Calculated properties

At the MACE-MPA-0 (machine-learned potential) level, HfNb$_{2}$TiO$_{8}$ [#44] shows a volume per atom of 12 Å^3/atom. According to GGA-PBEsol, Ir$_{14}$PtAl$_{3}$ [#65] (intermediate pair configuration) has a DOS near E$_{F}$ (about ±0.4 eV) of 0.854 states/eV per atom and an E(pair) − E(isolated defects) of -0.006 eV. At the r2SCAN meta-GGA level, a neutral Sn-on-Sc antisite (site 2 of 2) in Sc2ZnSnN4 [Pm] (32-atom cell, from the pure elements) shows a formation enthalpy of 4.8 eV. According to DFT-LDA, a Ni dopant on a Li site (site 2 of 2) in wurtz-kesterite Li$_{2}$CoSnS$_{4}$ (1/8 substitution) (remark: doubtful: it includes the strain energy of another functional's geometry) has a substitutional energy of 2.1 eV.